{"compound": "gaseous iBu", "system": "name: isobutyl radical", "method": "binary-encounter-Bethe (BEB) theory on G0W0 levels//ωB97X-D3(BJ)", "remark": "not checked against measurements", "electron energy E_max at peak ionization cross section [eV]": 72}
{"compound": "gaseous PhPO3H2", "system": "name: phenylphosphonic acid", "method": "binary-encounter-Bethe (BEB) theory on G0W0 levels//ωB97X-D3(BJ)", "remark": "not checked against measurements", "electron energy E_max at peak ionization cross section [eV]": 80}
{"compound": "gaseous ZnS", "system": "name: zinc monosulfide", "method": "binary-encounter-Bethe (BEB) theory on G0W0 levels//ωB97X-D3(BJ)", "remark": "not checked against measurements", "electron energy E_max at peak ionization cross section [eV]": 58}
{"compound": "gaseous InMe(NCO)", "system": "name: (isocyanato)(methyl)indium", "method": "binary-encounter-Bethe (BEB) theory on G0W0 levels//ωB97X-D3(BJ)", "remark": "not checked against measurements", "electron energy E_max at peak ionization cross section [eV]": 81}
{"compound": "gaseous SnH2F2", "system": "name: difluorodihydridotin", "method": "binary-encounter-Bethe (BEB) theory on G0W0 levels//ωB97X-D3(BJ)", "remark": "not checked against measurements", "electron energy E_max at peak ionization cross section [eV]": 92}
{"compound": "gaseous Si(NCO)3", "system": "name: tris(isocyanato)silicon", "method": "binary-encounter-Bethe (BEB) theory on G0W0 levels//ωB97X-D3(BJ)", "remark": "not checked against measurements", "electron energy E_max at peak ionization cross section [eV]": 89}
{"compound": "gaseous B2Br4", "system": "name: diboron tetrabromide", "method": "binary-encounter-Bethe (BEB) theory on G0W0 levels//ωB97X-D3(BJ)", "remark": "not checked against measurements", "electron energy E_max at peak ionization cross section [eV]": 62}
{"compound": "gaseous [AlI3]2", "system": "name: aluminium triiodide dimer", "method": "binary-encounter-Bethe (BEB) theory on G0W0 levels//ωB97X-D3(BJ)", "remark": "not checked against measurements", "electron energy E_max at peak ionization cross section [eV]": 52}
{"compound": "gaseous AlCl2(OCH2CF3)", "system": "name: dichloro(2,2,2-trifluoroethoxo)aluminium", "method": "binary-encounter-Bethe (BEB) theory on G0W0 levels//ωB97X-D3(BJ)", "remark": "not checked against measurements", "electron energy E_max at peak ionization cross section [eV]": 86}
{"compound": "gaseous [MgBr2]2", "system": "name: magnesium dibromide dimer", "method": "binary-encounter-Bethe (BEB) theory on G0W0 levels//ωB97X-D3(BJ)", "remark": "not checked against measurements", "electron energy E_max at peak ionization cross section [eV]": 58}
{"compound": "gaseous SnCpMe3", "system": "name: (cyclopentadienyl)trimethyltin", "method": "binary-encounter-Bethe (BEB) theory on G0W0 levels//ωB97X-D3(BJ)", "remark": "not checked against measurements", "electron energy E_max at peak ionization cross section [eV]": 68}
{"compound": "gaseous SiF2(NCO)", "system": "name: difluoro(isocyanato)silicon", "method": "binary-encounter-Bethe (BEB) theory on G0W0 levels//ωB97X-D3(BJ)", "remark": "not checked against measurements", "electron energy E_max at peak ionization cross section [eV]": 98}